Simulation summary

compound	system	functional	remark	initial-state chemical shift of the In 1s binding energy from its mean in the defect-free film [eV]	ΔEB(In 1s, initial state) with respect to the same site in the defect-free cell [eV]
non-crystalline In-Zn oxide of metal composition In:Zn = 5:1	In atom (bonded to 6 O; 2.62 Å from the defect) at an O vacancy holding two H (charge +2; as one H on metal and a hydroxyl; the missing O was bonded to 3 In; nearest metals In at 2.0 Å, In at 2.1 Å, In at 2.3 Å, Zn at 3.4 Å and In at 3.6 Å)	r²SCAN	not checked against measurements; a learned potential made the glass; without the cell's charged background, about 0.2 eV higher per unit of positive charge; with the core hole its sign may differ	-0.28	0.41
amorphous InGaZnO_x (In/Ga/Zn molar ratio 3/2/1)	In atom (bonded to 5 O; 3.73 Å from the defect) at an O vacancy (charge +2; the missing O was bonded to 2 In, 1 Ga and 1 Zn; nearest metals In at 2.4 Å, In at 2.5 Å, Ga at 2.6 Å, Zn at 2.9 Å and Zn at 3.0 Å)	r²SCAN	not checked against measurements; a learned potential made the glass; without the cell's charged background, about 0.2 eV higher per unit of positive charge; with the core hole its sign may differ	0.45	0.02
amorphous InGaZnO_x (In/Ga/Zn molar ratio 2/3/1)	In atom (with a share of the trapped electrons; neighbours O at 2.09, 2.16, 2.31 and 2.54 Å; nearest metal In at 2.83 Å; 4.63 Å from the defect) at interstitial H (charge -1; as a hydroxyl; nearest metals In at 2.6 Å, Ga at 2.6 Å, In at 2.7 Å, Ga at 2.8 Å and In at 2.8 Å)	r²SCAN	not checked against measurements; a learned potential made the glass; metals trap two of the electrons, and in HSE06 such forms are almost never as stable as charge +1; includes a lasting rearrangement of the glass; without the cell's charged background, about 0.2 eV higher per unit of positive charge; with the core hole its sign may differ	0.39	0.11
non-crystalline In-Ga oxide of metal composition In:Ga = 3:1	In atom (bonded to 6 O; 3.85 Å from the defect) at an O vacancy with one H 2.3 Å away (charge -1; as H on metal; the missing O was bonded to 4 In; the metals nearest to the vacant site are Ga at 1.6 Å, In at 2.2 Å, In at 2.3 Å, In at 2.6 Å and In at 3.7 Å)	r²SCAN	not checked against measurements; a learned potential made the glass; it may ionize in a larger cell; metals trap two of the electrons, and in HSE06 such forms are almost never as stable as charge +1; without the cell's charged background, about 0.2 eV higher per unit of positive charge; with the core hole its sign may differ	0.18	0.08
non-crystalline In-Ga oxide of metal composition In:Ga = 2:1	In atom (with a share of the trapped electrons; neighbours O at 2.24, 2.24, 2.27, 2.35 and 2.36 Å; nearest metal In at 2.97 Å; 2.15 Å from the defect) at an O vacancy (charge 0; the missing O was bonded to 4 In; nearest metals In at 1.6 Å, In at 2.2 Å, In at 2.2 Å, In at 2.6 Å and In at 3.6 Å)	r²SCAN	not checked against measurements; a learned potential made the glass; with the core hole its sign may differ	0.73	0.10
amorphous InGaZnO_x (In/Ga/Zn molar ratio 2/1/3)	In atom (bonded to 6 O; 3.78 Å from the defect) at an O vacancy (charge +2; the missing O was bonded to 2 In and 2 Zn; nearest metals Zn at 2.1 Å, In at 2.3 Å, In at 2.3 Å, Zn at 2.4 Å and Zn at 3.5 Å)	r²SCAN	not checked against measurements; a learned potential made the glass; without the cell's charged background, about 0.2 eV higher per unit of positive charge; with the core hole its sign may differ	-0.44	-0.10
amorphous In-Zn oxide (In:Zn = 1:5)	In atom (bonded to 6 O; 3.59 Å from the defect) at an O vacancy (charge 0; the missing O was bonded to 4 Zn; nearest metals Zn at 1.7 Å, Zn at 1.7 Å, Zn at 1.8 Å, Zn at 2.4 Å and Zn at 3.2 Å)	r²SCAN	not checked against measurements; a learned potential made the glass; with the core hole its sign may differ	-0.45	0.09
non-crystalline In-Ga oxide of metal composition In:Ga = 1:5	In atom (bonded to 6 O; 3.01 Å from the defect) at interstitial H (charge -1; as a hydroxyl; nearest metals Ga at 2.4 Å, In at 2.6 Å, Ga at 2.7 Å, Ga at 2.9 Å and Ga at 2.9 Å)	r²SCAN	not checked against measurements; a learned potential made the glass; metals trap two of the electrons, and in HSE06 such forms are almost never as stable as charge +1; without the cell's charged background, about 0.2 eV higher per unit of positive charge; with the core hole its sign may differ	-0.17	0.14
amorphous InGaZnO_x (In/Ga/Zn molar ratio 2/1/2)	In atom (bonded to 5 O; 3.29 Å from the defect) at an O vacancy holding two H (charge +2; as one H on metal and a hydroxyl; the missing O was bonded to 1 In, 1 Ga and 1 Zn; nearest metals Ga at 1.7 Å, In at 2.3 Å, Zn at 2.4 Å, In at 3.3 Å and Zn at 3.4 Å)	r²SCAN	not checked against measurements; a learned potential made the glass; without the cell's charged background, about 0.2 eV higher per unit of positive charge; with the core hole its sign may differ	-0.12	0.08
amorphous InGaZnO_x (In/Ga/Zn molar ratio 2/1/1)	In atom (bonded to 6 O; 3.79 Å from the defect) at an O vacancy with one H 2.6 Å away (charge -1; as H on metal; the missing O was bonded to 1 In, 1 Ga and 2 Zn; the metals nearest to the vacant site are Ga at 1.6 Å, In at 1.7 Å, Zn at 2.2 Å, Zn at 2.3 Å and Zn at 3.6 Å)	r²SCAN	not checked against measurements; a learned potential made the glass; metals trap two of the electrons, and in HSE06 such forms are almost never as stable as charge +1; without the cell's charged background, about 0.2 eV higher per unit of positive charge; with the core hole its sign may differ	-0.82	-0.08
amorphous InGaZnO_x (In/Ga/Zn molar ratio 1/2/1)	In atom (bonded to 5 O; to 6 O without the defect; 3.41 Å from the defect) at an O vacancy holding one H (charge -1; as H on metal; the missing O was bonded to 1 In and 2 Ga; nearest metals Ga at 1.7 Å, Ga at 2.1 Å, Ga at 2.5 Å, In at 3.2 Å and In at 3.4 Å)	r²SCAN	not checked against measurements; a learned potential made the glass; metals trap two of the electrons, and in HSE06 such forms are almost never as stable as charge +1; includes a lasting rearrangement of the glass; without the cell's charged background, about 0.2 eV higher per unit of positive charge; with the core hole its sign may differ	-0.01	-0.03
non-crystalline In-Ga oxide of metal composition In:Ga = 1:1	In atom (with a share of the trapped electrons; neighbours O at 2.20, 2.27, 2.37 and 2.40 Å; nearest metal Ga at 3.19 Å; 1.95 Å from the defect) at an O vacancy (charge 0; the missing O was bonded to 2 In and 2 Ga; nearest metals In at 2.0 Å, Ga at 2.0 Å, Ga at 2.4 Å, In at 2.9 Å and In at 3.4 Å)	r²SCAN	not checked against measurements; a learned potential made the glass; with the core hole its sign may differ	0.37	0.01
amorphous In-Ga-Zn oxide (In:Ga:Zn = 10:1:1)	In atom (bonded to 6 O; 3.91 Å from the defect) at an O vacancy with one H 3.1 Å away (charge -1; as H on metal; the missing O was bonded to 4 In; the metals nearest to the vacant site are In at 1.7 Å, In at 1.9 Å, In at 2.2 Å, In at 3.1 Å and In at 3.7 Å)	r²SCAN	not checked against measurements; a learned potential made the glass; it may ionize in a larger cell; metals trap two of the electrons, and in HSE06 such forms are almost never as stable as charge +1; without the cell's charged background, about 0.2 eV higher per unit of positive charge; with the core hole its sign may differ	0.04	0.01
amorphous In-Ga-Zn oxide (In:Ga:Zn = 3:1:2)	In atom (bonded to 5 O; to 6 O without the defect; 2.65 Å from the defect) at an O vacancy (charge 0; the missing O was bonded to 4 In; nearest metals In at 2.0 Å, In at 2.1 Å, In at 2.2 Å, In at 2.6 Å and Ga at 3.5 Å)	r²SCAN	not checked against measurements; a learned potential made the glass; includes a lasting rearrangement of the glass; with the core hole its sign may differ	0.32	0.31
amorphous In-Ga-Zn oxide (In:Ga:Zn = 4:1:1)	In atom (bonded to 5 O; 3.99 Å from the defect) at an O vacancy with one H 3.6 Å away (charge -1; as H on metal; the missing O was bonded to 2 In, 1 Ga and 1 Zn; the metals nearest to the vacant site are Zn at 1.8 Å, In at 1.8 Å, Zn at 2.5 Å, In at 2.7 Å and In at 3.5 Å)	r²SCAN	not checked against measurements; a learned potential made the glass; it may ionize in a larger cell; metals trap two of the electrons, and in HSE06 such forms are almost never as stable as charge +1; without the cell's charged background, about 0.2 eV higher per unit of positive charge; with the core hole its sign may differ	0.28	0.24
amorphous InGaZnO_x (In/Ga/Zn molar ratio 5/1/3)	In atom (bonded to 6 O; 3.49 Å from the defect) at an O vacancy (charge 0; the missing O was bonded to 1 In, 1 Ga and 1 Zn; nearest metals Ga at 1.4 Å, Zn at 1.6 Å, In at 2.1 Å, Zn at 3.3 Å and Zn at 3.4 Å)	r²SCAN	not checked against measurements; a learned potential made the glass; with the core hole its sign may differ	-0.27	-0.02
amorphous In-Ga oxide (In:Ga = 1:2)	In atom (bonded to 5 O; 2.93 Å from the defect) at an O vacancy (charge +2; the missing O was bonded to 1 In and 2 Ga; nearest metals Ga at 2.1 Å, Ga at 2.2 Å, In at 2.9 Å, In at 3.3 Å and Ga at 3.4 Å)	r²SCAN	not checked against measurements; a learned potential made the glass; without the cell's charged background, about 0.2 eV higher per unit of positive charge; with the core hole its sign may differ	0.56	0.62
non-crystalline In-Zn oxide of metal composition In:Zn = 1:1	In atom (bonded to 6 O; 3.68 Å from the defect) at an O vacancy (charge +2; the missing O was bonded to 2 In and 2 Zn; nearest metals Zn at 2.1 Å, In at 2.3 Å, Zn at 2.5 Å, In at 3.0 Å and In at 3.6 Å)	r²SCAN	not checked against measurements; a learned potential made the glass; includes a lasting rearrangement of the glass; without the cell's charged background, about 0.2 eV higher per unit of positive charge; with the core hole its sign may differ	-0.11	-0.08
non-crystalline In-Zn oxide of metal composition In:Zn = 1:3	In atom (bonded to 6 O; 3.97 Å from the defect) at an O vacancy holding two H (charge +2; as one H on metal and a hydroxyl; the missing O was bonded to 3 In and 1 Zn; nearest metals Zn at 1.7 Å, In at 2.0 Å, In at 2.6 Å, In at 3.0 Å and In at 3.6 Å)	r²SCAN	not checked against measurements; a learned potential made the glass; without the cell's charged background, about 0.2 eV higher per unit of positive charge; with the core hole its sign may differ	0.26	0.07
amorphous In-Zn oxide (In:Zn = 2:1)	In atom (bonded to 6 O; 2.95 Å from the defect) at interstitial H (charge -1; as a hydroxyl; nearest metals Zn at 2.4 Å, Zn at 2.5 Å, Zn at 2.5 Å, Zn at 2.6 Å and In at 3.0 Å)	r²SCAN	not checked against measurements; a learned potential made the glass; it may ionize in a larger cell; metals trap two of the electrons, and in HSE06 such forms are almost never as stable as charge +1; without the cell's charged background, about 0.2 eV higher per unit of positive charge; with the core hole its sign may differ	-0.19	-0.03